PBEsol gives a lone Co adatom on Cu(111) with Co substituting for one in four surface-layer atoms (remark: the added element's arrangement is assumed) a distance to the closest Cu atom at the transition state for the easiest surface hop of 2.29 Å, a saddle-point height over the outermost atom of the clean surface, lowest-energy hopping path of 1.70 Å, a net atomic charge from Bader analysis at the saddle of the easiest hop of 0.18 e and a size of the adatom's Hirshfeld spin moment at the activated state of the easiest hop of 2.07 μ_B.